Task: estimate the ωB97M-V//ωB97X-D3(BJ) result for the gas-phase dissociation Mo(OMe)⁻ → Mo + OCH3⁻ (remark: not checked against measurements).
Answer: ΔE_diss(0 K) 2.29 eV

Q: What does r2SCAN+rVV10//rev-vdW-DF2 give for the PF(a) → F(a) + P(a) dissociation step on the Al-terminated RuAl(100) facet (remark: the same calculation in rev-vdW-DF2 missed its lab check; no saddle, as the path falls straight to the products)?
A: The barrier along the proposed path, relative to the adsorbed reactant is 0.03 eV.

Task: estimate the HSE06 on r2SCAN geometries result for an O atom (bonded to 2 Ga and 2 Zn; 2.46 Å from the defect) at an O vacancy holding one H (charge -1; as H on metal; the missing O was bonded to 3 Ga; nearest metals Ga at 1.8 Å, Ga at 2.0 Å, Ga at 2.3 Å, In at 2.8 Å and Ga at 2.9 Å) in In-Ga-Zn oxide (amorphous, 1:4:1 metal atomic ratio) (remark: such values missed their lab check; a learned potential made the glass; metals trap two of the electrons, and in HSE06 such forms are almost never as stable as charge +1; includes a lasting rearrangement of the glass).
Answer: ¹⁷O NMR quadrupolar coupling parameter C_Q 3.19 MHz

Task: estimate the LC-ωPBE-D3(BJ)/SMD//B3LYP-D4 result for the HCl + Si(NH2)(NHSiH3)3 reaction yielding NH3 + SiCl(NHSiH3)3 in water (1 M in pure H2O, no dissociation, no explicit solvent waters) (remark: checked against only a few measurements).
Answer: ΔG of reaction (25 °C) -48.0 kJ/mol

Q: What does LAK on r2SCAN geometries give for an O atom (bonded to 1 Ga and 3 Zn at 1.93 to 2.02 Å) in low-density amorphous structure of InGaZnO4 at 5.53 grams per cubic centimetre (defect-free quenched configuration #7) (remark: such values missed their lab check; a learned potential made the glass)?
A: The ¹⁷O NMR quadrupolar coupling parameter C_Q is 2.07 MHz.

Task: estimate the LAK on r2SCAN geometries result for a Zn atom (neighbours O at 1.93, 1.94, 2.00 and 2.29 Å; nearest metal Zn at 2.91 Å; 1.99 Å from the defect) at an O vacancy (charge +1; the missing O was bonded to 1 Ga and 3 Zn; nearest metals Ga at 1.6 Å, Zn at 2.0 Å, Zn at 2.2 Å, Zn at 2.3 Å and Zn at 3.2 Å) in amorphous gallium-zinc oxide (1:2 Ga:Zn) (remark: a learned potential made the glass; this form is never the stable one in HSE06).
Answer: s-channel spin population in the atom's projector augmented-wave sphere 0.004 electrons, atomic p spin population (PAW sphere) 0.010 electrons and d spin density integrated over the atom's PAW sphere 0.012 electrons

Q: What does RPBE ΔSCF on r2SCAN+rVV10 geometries give for a Hf atom (bonded to 4 Br, and to 4 Mo of the surface) of intact adsorbed HfBr4 on uncovered (110) face of molybdenum (areal coverage of 0.89 per square nanometer) (remark: its lab check passed, but had no case like this; partly dissociated, with a bond stretched by over 18%; its calibration, in a metal, may not carry over; less sure for a transition metal in a compound)?
A: The binding energy of the Hf 4f7/2 photoemission line (zero at the Fermi level, calibrated using one measured line) is 15.13 eV.

Q: What does harmonic transition-state theory on RPBE//rev-vdW-DF2 give for the reaction Co(C2H5)Cl* → Co(C2H4)Cl* + H* on Co(0001)?
A: The decadic logarithm of the forward rate coefficient in s⁻¹ at 200 °C is 4.9, the decadic logarithm of the forward rate coefficient in s⁻¹ at 300 °C is 6.2, the decadic logarithm of the forward rate coefficient in s⁻¹ at 400 °C is 7.1 and the log10(k_rev/s⁻¹) at 300 °C, per site at unit coverages is 5.4.

Q: What does r2SCAN+rVV10 give for polar orthorhombic (Pca21) Hf0.5Zr0.5O2 with La on 6.25% of the cation sites and compensating vacancies on 1.56% of the O sites (clamped to the polar phase's (001) plane at 0% biaxial strain, in its own lowest orientation, one quasi-random Hf15Zr15La2O63 cell)?
A: The effective coordination number of O is 3.3 and the mean bond length around O is 2.141 Å.

Q: What does HSE06+rVV10 on r2SCAN+rVV10 geometries give for one Pt atom on free-standing monolayer 1T-TiS2 with two S vacancies, one in each face and as close as they can be (remark: the same calculation in r2SCAN+rVV10 missed its lab check; the empty opening is metastable)?
A: The maximum binding energy over all sites, relative to the free atom (positive = bound) is 5.36 eV, the energy at the top of the pass-through barrier, relative to the atom far from the sheet is -4.46 eV, the relative energy of the deepest site (zero: adatom on pristine sheet) is -1.00 eV and the energy of the penetration transition state referenced to the adatom on the pristine sheet is -0.10 eV.

Task: estimate the transition-state theory on r2SCAN+rVV10 result for the reaction N-H* + Hf(MeCp)2Me(OMe) → N-Hf(MeCp)2(OMe)* + CH4 (Hf(MeCp)2Me(OMe) = methoxo(methyl)bis(methylcyclopentadienyl)hafnium) at a full inhibitor layer of acetic acid (bound by AcOH + NH2* → C2H3O2* + NH3; 4.3 per nm²) on amorphous Si3N4 with surface densities of 4.3 NH2 and 4.3 NH per nm² (supercell area 1.16 nm², p_gas = 10 Pa) (remark: not checked against measurements; a spectator ligand has slipped on or left its metal; its edge-sharing tetrahedra may be unusually reactive; one patch of a glass that a learned potential made; the slab has a lower form; with estimated vibrations).
Answer: log10 of the frequency factor for reaction of the adsorbed molecule in s⁻¹ at 250 °C 10.2 and common logarithm of the forward reaction rate coefficient (per second, from the adsorbed state) at 250 °C -14.3

Q: What does B2GP-PLYP-D3(BJ)//ωB97X-D3(BJ) give for the gas-phase electron-impact dissociative ionization e + SeHI → SeI⁺ + H + 2e (remark: not checked against measurements)?
A: The thermochemical threshold at 0 K is 11.55 eV.